Computed values

* alpha-Al2O3, complex formed by Ca substituting for Al and an interstitial H atom, in its lowest form at each charge: r2SCAN (remark: the supercell may bias an open shell's anisotropy; not checked against measurements) min eig(Pij), elastic dipole tensor, q = +2, EF − E_VBM = 0 (positive for expansion) 16.8 eV, median eigenvalue of Pij for q = +2 and EF = Ev (positive = lattice expansion) 23.8 eV, largest eigenvalue of the defect force-dipole tensor at charge +2, with the Fermi level at the valence band edge (positive when the defect expands the lattice) 38.8 eV
* ZB InP, complex formed by S substituting for P and an In vacancy defect, in its lowest form at each charge: r2SCAN min eig(Pij), elastic dipole tensor, q = -2, EF − E_VBM = 0 (positive for expansion) -8.6 eV, median eigenvalue of Pij for q = -2 and EF = Ev (positive = lattice expansion) -8.6 eV, largest eigenvalue of the defect force-dipole tensor at charge -2, with the Fermi level at the valence band edge (positive when the defect expands the lattice) -7.4 eV
* BN in F-43m, No. 216, interstitial Al atom, in the lowest form on its migration path: HSE06 (remark: not checked against measurements) min eig(Pij), elastic dipole tensor, q = +3, EF − E_VBM = 0 (positive for expansion) 36.7 eV, median eigenvalue of Pij for q = +3 and EF = Ev (positive = lattice expansion) 41.8 eV, largest eigenvalue of the defect force-dipole tensor at charge +3, with the Fermi level at the valence band edge (positive when the defect expands the lattice) 41.8 eV
* diamond cubic Si in Fd-3m, No. 227, complex formed by Au at a substitutional site and Te at a substitutional site, in its lowest form at each charge: HSE06 lowest principal value of the force dipole tensor at defect charge q = 0 (positive when it dilates the crystal) 4.8 eV, P2 (q = 0), elastic dipole tensor eigenvalue with P1 ≤ P2 ≤ P3 (positive for expansion) 11.4 eV, largest principal value of the elastic dipole tensor in charge state 0 (positive for lattice expansion) 13.5 eV
* diamond-cubic Ge in Fd-3m, Pd on Ge's site, in its lowest form at each charge: DD-r²SCAN min eig(Pij), elastic dipole tensor, q = +1, EF − E_VBM = 0 (positive for expansion) -3.3 eV, median eigenvalue of Pij for q = +1 and EF = Ev (positive = lattice expansion) -2.2 eV, largest eigenvalue of the defect force-dipole tensor at charge +1, with the Fermi level at the valence band edge (positive when the defect expands the lattice) 5.1 eV
* ZB GaAs, complex formed by N substituting for As and Si substituting for Ga, in its lowest form at each charge: HSE06 (remark: the pair may not be bound) min eig(Pij), elastic dipole tensor, q = +1, EF − E_VBM = 0 (positive for expansion) -16.3 eV, median eigenvalue of Pij for q = +1 and EF = Ev (positive = lattice expansion) -14.2 eV, largest eigenvalue of the defect force-dipole tensor at charge +1, with the Fermi level at the valence band edge (positive when the defect expands the lattice) -14.2 eV
* cubic Y2O3 in Ia-3, No. 206, complex formed by Ca substituting for Y and Si substituting for Y, in its lowest form at each charge: r2SCAN (remark: not checked against measurements) lowest principal value of the force dipole tensor at defect charge q = 0 (positive when it dilates the crystal) -12.4 eV, P2 (q = 0), elastic dipole tensor eigenvalue with P1 ≤ P2 ≤ P3 (positive for expansion) -9.6 eV, largest principal value of the elastic dipole tensor in charge state 0 (positive for lattice expansion) -6.9 eV
* wurtzite BeO in P63mc, No. 186, complex formed by F substituting for O and Li substituting for Be, in its lowest form at each charge: DD-r²SCAN (remark: not checked against measurements) min eig(Pij), elastic dipole tensor, q = +1, EF − E_VBM = 0 (positive for expansion) 9.1 eV, median eigenvalue of Pij for q = +1 and EF = Ev (positive = lattice expansion) 10.0 eV, largest eigenvalue of the defect force-dipole tensor at charge +1, with the Fermi level at the valence band edge (positive when the defect expands the lattice) 10.3 eV
* wurtzite AlN in P63mc, Mg on Al's site next to Zr on Al's site, in its lowest form at each charge: HSEsol (remark: not checked against measurements) lowest principal value of the force dipole tensor at defect charge q = 0 (positive when it dilates the crystal) 9.9 eV, P2 (q = 0), elastic dipole tensor eigenvalue with P1 ≤ P2 ≤ P3 (positive for expansion) 19.8 eV, largest principal value of the elastic dipole tensor in charge state 0 (positive for lattice expansion) 21.1 eV
* HfSiO4 in I41/amd, No. 141, complex formed by Al substituting for Si and N substituting for O, in its lowest form at each charge: r2SCAN (remark: the supercell may bias an open shell's anisotropy; not checked against measurements) min eig(Pij), elastic dipole tensor, q = +3, EF − E_VBM = 0 (positive for expansion) 0.9 eV, median eigenvalue of Pij for q = +3 and EF = Ev (positive = lattice expansion) 10.2 eV, largest eigenvalue of the defect force-dipole tensor at charge +3, with the Fermi level at the valence band edge (positive when the defect expands the lattice) 20.9 eV
* rhombohedral perovskite AlLaO3, complex formed by N substituting for O and Si substituting for Al, in its lowest form at each charge: HSE06 (remark: rough, as the host's stress is far from linear; the supercell may bias an open shell's anisotropy; not checked against measurements) min eig(Pij), elastic dipole tensor, q = +1, EF − E_VBM = 0 (positive for expansion) -6.3 eV, median eigenvalue of Pij for q = +1 and EF = Ev (positive = lattice expansion) -2.2 eV, largest eigenvalue of the defect force-dipole tensor at charge +1, with the Fermi level at the valence band edge (positive when the defect expands the lattice) -0.4 eV
* alpha-quartz SiO2 in P3221, No. 154, complex formed by C substituting for Si and Hf substituting for Si, in its lowest form at each charge: r2SCAN (remark: the supercell may bias an open shell's anisotropy; not checked against measurements) min eig(Pij), elastic dipole tensor, q = +1, EF − E_VBM = 0 (positive for expansion) 0.4 eV, median eigenvalue of Pij for q = +1 and EF = Ev (positive = lattice expansion) 2.3 eV, largest eigenvalue of the defect force-dipole tensor at charge +1, with the Fermi level at the valence band edge (positive when the defect expands the lattice) 6.9 eV